First-principles data

compound	symmetry	case	functional	remark	result
tetragonal NbRh5In4	P4/mmm	(110)-oriented surface, 8.6 Å film	HISS	-	work function Φ 4.53 eV
tetragonal NbRuAl2	P4/mmm	Cd on the Al site (Cd(Al)), 5% Cd	mBEEF	-	density of states within about 0.4 eV of the Fermi energy 0.562 states/eV per atom
orthorhombic LaYPd2In4	Amm2	(010)-oriented surface, 9.1 Å film	r2SCAN+D3(BJ)-ATM	-	work function Φ 3.88 eV
orthorhombic SrLaAu3	Cmcm	-	r²SCAN	-	unit cell dimension a 4.039 Å; length of lattice vector b 28.89 Å; unit-cell edge length c 4.603 Å; density 10.11 g/cm^3; mean distance to the closest neighbouring atom 2.970 Å; separation of the closest pair of atoms 2.735 Å
orthorhombic TaMoIr2Co4	Amm2	neutral Ta vacancy defect (Vac(Ta)), 32-atom cell	r²SCAN	-	density of states within about 0.4 eV of the Fermi energy 0.727 states/eV per atom; spin polarisation near the Fermi level -34.73 %; net μ_spin per cell 17.41 Bohr magnetons; maximum local spin moment 1.670 Bohr magnetons
cubic Ti6Al2C	Fm-3m	(111)-oriented surface, 14.1 Å film	LDA	-	calculated bandgap energy 0.00 eV
PtAg3Cu4	Pmm2	Pd substituting for Cu (site 1 of 4), 25% Pd	optB88-vdW	-	density of states within about 0.4 eV of the Fermi energy 0.362 states/eV per atom
Hf2ZrCo3	P4/mmm	-	HSE12s	doubtful	maximum local spin moment 1.789 Bohr magnetons
trigonal Co2NiCu	P3m1	(11-20)-oriented surface, 6.2 Å film	r²SCAN	-	net magnetic moment μ 1.12 μB per atom
VNiGa2	P4/mmm	(110) surface, 5.7 Å film	GGA-PBEsol	doubtful	γ_surf 1.67 J/m2
monoclinic Ag3In2GaSe6	C2	Cd on the In site (Cd(In)) (site 1 of 3), 1 in 4	HSE06	doubtful: the k-mesh, or the interpolation on it, may be too coarse	calculated largest eigenvalue gap in the neighborhood of the Fermi level 1.054 eV
orthorhombic SnAl2O4	Ama2	neutral Sn vacancy defect (Vac(Sn)), 42-atom cell	DD-PBE0	-	calculated gap between the highest occupied and lowest unoccupied levels 2.994 eV
monoclinic ordered Sc0.25In0.25Ga0.5N	C2/m	Si on the Ga site (Si(Ga)), 1 in 8	HSE06	doubtful: it includes the strain energy of another functional's geometry	substitutional energy 0.89 eV
tetragonal YRhPO	P4/nmm	-	MS-B86bl	-	calculated bandgap energy 0.00 eV
monoclinic Ba2Ag2S2Se	C2/m	-	PET-OMat-S+D3(BJ) (machine-learned potential)	without LO-TO splitting	maximum zone-center phonon frequency (no LO-TO splitting) 237 cm-1
RuB	-	(11-20) film, about 7 Å thick, with Os for the outermost Ru	r²SCAN	-	density of states within about 0.2 eV of the Fermi energy 0.548 states/eV per atom